First-principles data

Within r2SCAN+rVV10, BiInSe3 [R3m] is found to have a pressure derivative of the highest mode frequency of 2.7 cm-1/GPa, a Gruneisen parameter of the highest phonon mode of 0.43, a lowest mode gamma of vibrations at 50 cm-1 or higher of 0.24 and an elastic bulk modulus of 31 GPa.
Within r²SCAN, B19 VPt [Pmma, orthorhombic] is found to have a pressure derivative of the highest mode frequency of 2.5 cm-1/GPa, a Gruneisen parameter of the highest phonon mode of 2.19, a lowest mode gamma of vibrations at 50 cm-1 or higher of 1.8 and an elastic bulk modulus of 221 GPa.
Within r²SCAN, ScCuGe [P-62m] is found to have a pressure derivative of the highest mode frequency of 3.4 cm-1/GPa, a Gruneisen parameter of the highest phonon mode of 1.34, a lowest mode gamma of vibrations at 50 cm-1 or higher of 1.2 and an elastic bulk modulus of 113 GPa.
Within r2SCAN+rVV10, Si2SeS3 [Cm, monoclinic] is found to have a pressure derivative of the highest mode frequency of 4.0 cm-1/GPa, a Gruneisen parameter of the highest phonon mode of 0.08, a lowest mode gamma of vibrations at 50 cm-1 or higher of -0.12 and an elastic bulk modulus of 12 GPa.
Ag2HfTeO6 [R3, rhombohedral] was studied in r²SCAN, where its pressure derivative of the highest mode frequency equals 3.0 cm-1/GPa, its Gruneisen parameter of the highest phonon mode equals 0.38, its lowest mode gamma of vibrations at 50 cm-1 or higher equals 0.18 and its elastic bulk modulus equals 87 GPa.
Within r²SCAN, AuCu3-type ScIn3 is found to have a pressure derivative of the highest mode frequency of 6.1 cm-1/GPa, a Gruneisen parameter of the highest phonon mode of 2.04, a lowest mode gamma of vibrations at 50 cm-1 or higher of 1.9 and an elastic bulk modulus of 64 GPa.
CaMnTeO6 [P312, trigonal] was studied in r2SCAN+U, where its pressure derivative of the highest mode frequency equals 4.7 cm-1/GPa, its Gruneisen parameter of the highest phonon mode equals 0.71, its lowest mode gamma of vibrations at 50 cm-1 or higher equals -0.25 and its elastic bulk modulus equals 106 GPa.
MAX-phase V2GeC was studied in r²SCAN, where its pressure derivative of the highest mode frequency equals 3.1 cm-1/GPa, its Gruneisen parameter of the highest phonon mode equals 0.91, its lowest mode gamma of vibrations at 50 cm-1 or higher equals 0.88 and its elastic bulk modulus equals 196 GPa. Experiment gives V2GeC (P63/mmc) a bulk modulus of 165 GPa (MAX phase).
Within r²SCAN, L10 iron palladium is found to have a pressure derivative of the highest mode frequency of 3.2 cm-1/GPa, a Gruneisen parameter of the highest phonon mode of 2.32, a lowest mode gamma of vibrations at 50 cm-1 or higher of 2.2 and an elastic bulk modulus of 179 GPa.
CrRh2Te4 [C2/m, monoclinic] was studied in r²SCAN, where its pressure derivative of the highest mode frequency equals 8.0 cm-1/GPa, its Gruneisen parameter of the highest phonon mode equals 2.31, its lowest mode gamma of vibrations at 50 cm-1 or higher equals -0.1 and its elastic bulk modulus equals 60 GPa.
Within r2SCAN+rVV10, In8As7P [F-43m] is found to have a pressure derivative of the highest mode frequency of 7.1 cm-1/GPa, a Gruneisen parameter of the highest phonon mode of 1.46, a lowest mode gamma of vibrations at 50 cm-1 or higher of -2.2 and an elastic bulk modulus of 61 GPa.
LaIn2 [Imma, orthorhombic] was studied in r²SCAN, where its pressure derivative of the highest mode frequency equals 4.4 cm-1/GPa, its Gruneisen parameter of the highest phonon mode equals 1.60, its lowest mode gamma of vibrations at 50 cm-1 or higher equals 1.3 and its elastic bulk modulus equals 57 GPa.
Fe2CuGe2 [Pmma, orthorhombic] was studied in r²SCAN, where its pressure derivative of the highest mode frequency equals 4.6 cm-1/GPa, its Gruneisen parameter of the highest phonon mode equals 1.58, its lowest mode gamma of vibrations at 50 cm-1 or higher equals 1.0 and its elastic bulk modulus equals 118 GPa.
Within r2SCAN+rVV10, SnGe7Te8 [R3m, rhombohedral] is found to have a pressure derivative of the highest mode frequency of 1.1 cm-1/GPa, a Gruneisen parameter of the highest phonon mode of 0.21, a lowest mode gamma of vibrations at 50 cm-1 or higher of -1.7 and an elastic bulk modulus of 34 GPa.
tetragonal inverse spinel magnesium orthostannate was studied in r²SCAN, where its pressure derivative of the highest mode frequency equals 4.8 cm-1/GPa, its Gruneisen parameter of the highest phonon mode equals 1.07, its lowest mode gamma of vibrations at 50 cm-1 or higher equals -0.4 and its elastic bulk modulus equals 147 GPa.
Sr6ZrO8 [Fm-3m, cubic] was studied in r²SCAN, where its pressure derivative of the highest mode frequency equals 3.4 cm-1/GPa, its Gruneisen parameter of the highest phonon mode equals 0.55, its lowest mode gamma of vibrations at 50 cm-1 or higher equals 0.55 and its elastic bulk modulus equals 93 GPa.